DFT results

NiMn2Se4 (nickel manganese selenide) (Fd-3m, cubic) was studied in r2SCAN meta-GGA, where its magnetisation equals 0.50 T and its spin polarisation at Fermi level equals 95 %.
Within r2SCAN meta-GGA, YScRuO6 (yttrium scandium ruthenium oxide) (P-31c, trigonal) is found to have a magnetisation of 0.21 T and a spin polarisation at Fermi level of 100 %.
intermetallic Zr2Co3Cu4 (Fmmm, orthorhombic) was studied in r2SCAN meta-GGA, where its magnetisation equals 0.35 T and its spin polarisation at Fermi level equals -2 %.
Within r²SCAN+U, FrMnF4 (P4/n) is found to have a magnetisation of 0.45 T.
IrNa2H2F8 (C2/m, monoclinic) was studied in r2SCAN meta-GGA, where its magnetisation equals 0.079 T.
K2Sc2PaSe6 (C2/m) was studied in r²SCAN+rVV10, where its magnetisation equals 0.036 T.
Within r²SCAN+U, UAm3O7 (Cmcm) is found to have a magnetisation of 1.33 T.
CsCdUBr6 (cesium cadmium uranium bromide) (P312, trigonal) was studied in r²SCAN+U, where its magnetisation equals 0.091 T.
Within r2SCAN meta-GGA, intermetallic Ba8Sr6Pt (R-3, rhombohedral) is found to have a magnetisation of 0.017 T and a spin polarisation at Fermi level of 20 %.
intermetallic SrLa2Pt (R3m, rhombohedral) was studied in r2SCAN meta-GGA, where its magnetisation equals 0.023 T.
Within r²SCAN+U, CrS2O8 (R3, rhombohedral) is found to have a magnetisation of 0.17 T and a spin polarisation at Fermi level of 100 %.
CsEu2Cl5 (cesium europium chloride) (I4/mcm, tetragonal) was studied in r²SCAN+rVV10, where its magnetisation equals 0.71 T.